r2SCAN with half a core hole run on low-density amorphous structure of InGaZnO4 at 5.53 grams per cubic centimetre, O atom (neighbours Ga at 1.86 Å (which has 4 O), Zn at 1.91 Å (4 O), In at 2.10 Å (5 O)), undefected host, quenched structure no. 8, broadening width 1 eV, energies corrected to reproduce the experimental peak in ZnO (remark: such values missed their lab check; a learned potential made the glass) finished: O K-edge XANES onset energy at σ = 0.25 Mb = 532.11 eV, O K-edge XAS centroid (528–548 eV) = 538.83 eV, O K-edge NEXAFS peak position (1st of 2) = 534.3 eV, O K-edge absorption peak energy (2nd of 2 peaks) = 537.1 eV